First-principles data

vdW-DF2 gives monoclinic Br$_{2}$CdCl$_{2}$K$_{2}$ (C2/m) an average electron effective mass of 0.39 m_e.

DFT-r2SCAN predicts that LaScTa2O8 (C2) has a V/N of 12.4 Å³/atom.

WC predicts that monoclinic AgCu$_{2}$Pt (P2/m) has a density of states within about 0.2 eV of the Fermi energy of 0.353 states/eV per atom and a mean Fermi velocity ⟨v$_{F}$⟩ of 7.058 10⁵ m/s.

PET-OMAD-S (machine-learned potential) predicts that trigonal CaMg$_{2}$Sb$_{2}$ (P$\bar{3}$m1) (under an applied pressure of 4 GPa) (remark: without LO-TO splitting) has a maximum zone-center phonon frequency (no LO-TO splitting) of 266 cm^-1.

rigid-ion Morse (force field) gives orthorhombic GeMgO$_{4}$Zn (Imma) a V/N of 10.2 Å³/atom.

DFT-r2SCAN predicts that orthorhombic strontium disilicide (Pnma) (remark: doubtful) has an ε(0) of 18.4.

vdW-DF-C09 predicts that trigonal Al$_{8}$Sr$_{3}$Y (P3m1) has a density of states within about 0.4 eV of the Fermi energy of 0.550 states/eV per atom.

DFT-HSE06 gives trigonal BaSi2 (P-3m1) (at 2 GPa) a density of states within about 0.2 eV of the Fermi energy of 0.217 states/eV per atom.

WC predicts that hexagonal CSc$_{2}$Zn (P6$_{3}$/mmc) has a computed band gap of 0.00 eV.

DFT-PBEsol gives trigonal Ba$_{2}$MgS$_{3}$ (P$\bar{3}$m1) a computed lowest direct band-gap energy E$_{dir}$ of 2.316 eV.

vdW-DF3-opt1 gives triclinic AsSSi (P$\bar{1}$) (uniaxial strain ε = +2.4% along [100]) an E(ε) − E(0) of 0.958 meV atom⁻¹ and a stress along the uniaxial loading direction (positive for tension) of 0.561 GPa.

r2SCAN-L gives cubic LiPtSiY (F$\bar{4}$3m) a V/N of 16.8 Å³/atom.

DFT (LDA) predicts that Heusler Ru$_{2}$SnTi (Fm$\bar{3}$m) has a density of states within about 0.2 eV of the Fermi energy of 0.110 states/eV per atom.

DFT (LDA) gives monoclinic AtSSb (P2$_{1}$/m) (remark: without LO-TO splitting) a maximum zone-center phonon frequency (no LO-TO splitting) of 271 cm^-1.

DFT-r2SCAN predicts that monoclinic Pt$_{2}$ScSi$_{2}$ (C2/m) has a density of states within about 0.2 eV of the Fermi energy of 0.315 states/eV per atom, a Drude plasma energy ħω_p averaged over directions of 4.707 eV and an orientation-averaged ρλ product of 15.88 10⁻¹⁶ Ω m².

TM predicts that tetragonal FeGa$_{5}$Hf (P4/mmm) has a V/N of 15.5 Å³/atom.

MS-B86bl predicts that monoclinic GaInTi$_{4}$ (C2/m) has a formation energy of -0.29 eV per atom.

DFT-PBEsol gives CuAl2Si (P63/mmc) a lowest q = 0 optical phonon frequency ν$_{opt}$ (minus sign if imaginary) of -51.75 cm^-1.

TPSS predicts that rhombohedral Ge$_{2}$Hf$_{2}$NiPt (R3m) has a formation energy of -0.81 eV per atom.

r2SCAN+SOC predicts that rhombohedral IrMo$_{3}$Zr$_{2}$ (R$\bar{3}$m) (+1.5% shear deformation between [11$\bar{2}$0] and [1$\bar{1}$00]) has a density of states within about 0.2 eV of the Fermi energy of 0.705 states/eV per atom.

DFT-PBEsol gives VIr5 (P4/mmm) (on the lattice of VPt5) a density of states within about 0.2 eV of the Fermi energy of 0.946 states/eV per atom.

DFT-HSE06 gives rhombohedral CoH$_{6}$Pt (R$\bar{3}$) a V/N of 7.2 Å³/atom.

SCAN gives cubic LaPdRuY (F$\bar{4}$3m) a formation energy of -0.54 eV per atom.

vdW-DF-C09 gives tetragonal AgAl$_{7}$La$_{2}$ (P4mm) a formation energy of -0.40 eV per atom.

r2SCAN50 gives rhombohedral InO$_{3}$Sb (R3c) (remark: doubtful) a V/N of 15.2 Å³/atom.

rVV10 predicts that WHfMo2S8 (P-6m2) (remark: without LO-TO splitting) has a maximum zone-center phonon frequency (no LO-TO splitting) of 427 cm^-1.

DFT-HSE06 predicts that Ti2HfMo2 (R-3m) (on the lattice of Ti2TaMo2) has a computed band gap of 0.00 eV.

TM gives monoclinic CO$_{8}$Si$_{3}$ (C2) an average electron effective mass of 0.49 m_e.

rSCAN predicts that monoclinic N$_{3}$Nb$_{2}$Ti$_{2}$ (C2/m) has a density of states within about 0.2 eV of the Fermi energy of 0.464 states/eV per atom.

r2SCAN+D3(BJ)-ATM+SOC gives tetragonal AuIr$_{4}$PdZn$_{6}$ (I4/mmm) (remark: doubtful: it includes the strain energy of another functional's geometry) a formation energy of -0.27 eV per atom.

MS0 gives trigonal Pt$_{2}$SSe$_{5}$Sn (P3m1) (remark: doubtful: it includes the strain energy of another functional's geometry) a formation energy of -0.36 eV per atom.

DD-PBE0 predicts that thortveitite-type indium pyrosilicate (uniaxial strain ε = +2% along [001]) (remark: doubtful: the step to a band edge, which was taken from another method's bands, may not hold here) has a computed band gap of 6.18 eV.